{"compound": "O atom transfer from adsorbed cyclo[C(CH₂CH₃)(O)CHCHCHCH] to the Mo(110) surface to leave adsorbed EtCp", "method": "harmonic transition-state theory on RPBE//rev-vdW-DF2", "log10 of the forward rate constant in s⁻¹ (200 °C)": 10.4, "log10 of the forward rate constant in s⁻¹ (300 °C)": 10.9, "log10 of the forward rate constant in s⁻¹ (400 °C)": 11.3, "log10 of the backward rate constant in s⁻¹ (300 °C, per site at unit coverages)": -4.1}
{"compound": "Ru(CH₃NC(CH₃)NCH₂)* → Ru* + CH₃NC(CH₃)NCH₂* on Ru(0001)", "method": "harmonic transition-state theory on r²SCAN+rVV10//rev-vdW-DF2", "remark": "the same calculation in rev-vdW-DF2 missed its lab check on barriers", "log10 of the forward rate constant in s⁻¹ (200 °C)": 6.5, "log10 of the forward rate constant in s⁻¹ (300 °C)": 7.6, "log10 of the forward rate constant in s⁻¹ (400 °C)": 8.3, "log10 of the backward rate constant in s⁻¹ (300 °C, per site at unit coverages)": 6.1}